Q: What does a thermal average over PBEsol's bands (fitted to HSE06's, with spin-orbit coupling) give for CuAu-type copper gallium sulfide (carriers: electrons)?
A: The m*_cond (electrons, HSE06 bands) is 0.213 m_0.

Q: What does a thermal average over PBEsol's bands (fitted to HSE06's) give for MgZn5O6 [No. 157] (carriers: electrons)?
A: The m*_cond (electrons, HSE06 bands) is 0.287 m_0.